Simulation summary

DFT (r2SCAN) run on CuGaSe₂ (copper gallium selenide) in P3m1, #156 finished: DOS-weighted average phonon frequency ω_av = 147 cm^-1, Debye characteristic temperature from the first moment of the phonon spectrum = 282 K, maximum phonon gap = 42 cm^-1, ZPE = 27.4 meV per atom, specific heat capacity at constant volume c_V (T = 298 K) = 0.326 J/g·K [expt.: CuGaSe2 (chalcopyrite, I-42d): Debye temperature 275 K]
DFT (r2SCAN) run on Ba₂Ta₆O₁₅(SeO₃)₂ in C2/m, #12 finished: Ba-projected mean phonon frequency = 92 cm^-1, Ta-projected mean phonon frequency = 189 cm^-1, Se-projected mean phonon frequency = 260 cm^-1, O-projected mean phonon frequency = 434 cm^-1